We ran r2SCAN on orthorhombic TaRhPt (Imm2) and found that its crystallographic density Dx is 17.17 g/cc, its energy relative to the most stable decomposition products is 61 meV atom⁻¹, its atomisation energy per atom is 7.01 eV atom⁻¹ and its electronic DOS g(EF) is 0.60 per eV per atom.
When BaB3O5Cl (P-421m) is calculated with r2SCAN, the crystallographic density Dx is 3.39 g/cc, the energy relative to the most stable decomposition products is 81 meV atom⁻¹ and the atomisation energy per atom is 6.30 eV atom⁻¹.
When trigonal Ni2Al (P-3m1) is calculated with r2SCAN, the crystallographic density Dx is 7.12 g/cc, the energy relative to the most stable decomposition products is 29 meV atom⁻¹, the atomisation energy per atom is 4.78 eV atom⁻¹ and the electronic DOS g(EF) is 0.50 per eV per atom.
When tetragonal Sr2Fe2O5 (I4/mmm) is calculated with r2SCAN, the crystallographic density Dx is 5.11 g/cc, the energy relative to the most stable decomposition products is 118 meV atom⁻¹ and the atomisation energy per atom is 5.28 eV atom⁻¹.
When trigonal Li2PbF6 (lithium hexafluoroplumbate) (P-31m) is calculated with r2SCAN, the crystallographic density Dx is 5.50 g/cc, the energy relative to the most stable decomposition products is -69 meV atom⁻¹ and the atomisation energy per atom is 3.89 eV atom⁻¹.
We ran PBE on hexagonal Ti5Te3 (P63/mcm) and found that its crystallographic density Dx is 6.72 g/cc, its energy relative to the most stable decomposition products is 195 meV atom⁻¹, its atomisation energy per atom is 4.59 eV atom⁻¹ and its electronic DOS g(EF) is 0.74 per eV per atom.
We ran r2SCAN on orthorhombic ScMgNi2Al4 (Amm2) and found that its crystallographic density Dx is 3.91 g/cc, its energy relative to the most stable decomposition products is 29 meV atom⁻¹, its atomisation energy per atom is 4.21 eV atom⁻¹ and its electronic DOS g(EF) is 0.37 per eV per atom.
When LiSbS2 (C2/c) is calculated with r2SCAN+rVV10, the crystallographic density Dx is 3.81 g/cc, the energy relative to the most stable decomposition products is 10 meV atom⁻¹ and the atomisation energy per atom is 3.43 eV atom⁻¹.
We ran r2SCAN on hexagonal LuTa3B8 (P6/mmm) and found that its crystallographic density Dx is 11.72 g/cc, its atomisation energy per atom is 7.26 eV atom⁻¹ and its electronic DOS g(EF) is 0.20 per eV per atom.
When rhombohedral Li3Tc2O8 (R-3m) is calculated with PBE, the crystallographic density Dx is 3.54 g/cc, the energy relative to the most stable decomposition products is 96 meV atom⁻¹, the atomisation energy per atom is 5.02 eV atom⁻¹ and the electronic DOS g(EF) is 0.47 per eV per atom.
As measured, RuTe2 (Pa-3) has a density of 9.066 g/cm³ (pyrite). When cubic RuTe2 (ruthenium ditelluride) (Pa-3) is calculated with r2SCAN, the crystallographic density Dx is 8.87 g/cc and the atomisation energy per atom is 4.00 eV atom⁻¹.
When SrFeO3 (perovskite, Pm-3m) is measured, the density is 5.488 g/cm³ (from unit-cell volume). We ran r2SCAN+U on rhombohedral SrFeO3 (strontium ferrate(IV)) (R-3m) and found that its crystallographic density Dx is 5.18 g/cc and its energy relative to the most stable decomposition products is 64 meV atom⁻¹.
When fluorite-type PtGa2 is calculated with PBE, the crystallographic density Dx is 10.24 g/cc, the energy relative to the most stable decomposition products is -24 meV atom⁻¹, the atomisation energy per atom is 4.17 eV atom⁻¹ and the electronic DOS g(EF) is 0.42 per eV per atom.
We ran r2SCAN+U on double perovskite La2MnCrO6 and found that its crystallographic density Dx is 6.64 g/cc and its energy relative to the most stable decomposition products is 26 meV atom⁻¹.
In the lab, Li3Bi (cubic, Fm-3m) shows a density of 4.98 g/cm³. We ran r2SCAN on rhombohedral Li3Bi (lithium bismuthide) (R3m) and found that its crystallographic density Dx is 4.82 g/cc, its energy relative to the most stable decomposition products is 26 meV atom⁻¹ and its atomisation energy per atom is 2.36 eV atom⁻¹.
When MgAl2O4 (Fd-3m) is measured, the density is 3.6 g/cm³ (spinel, 296 K) and the cohesive energy is 6.101 eV per atom. We ran PBE on normal spinel magnesium aluminate and found that its crystallographic density Dx is 3.47 g/cc, its energy relative to the most stable decomposition products is -45 meV atom⁻¹ and its atomisation energy per atom is 5.93 eV atom⁻¹.